r2SCAN+U gives CaFeV(P2O7)2 in P1, #1 an onset of opposite-spin states below the top of the valence band of 1.62 eV and a CBM offset between the two spin channels of 1.72 eV. r2SCAN+U predicts that K4Cr2O7 in C2, #5 has an onset of opposite-spin states below the top of the valence band of 2.23 eV and a CBM offset between the two spin channels of 0.81 eV.